MoO3 in Pna21 by r²SCAN+U => bulk modulus 38 GPa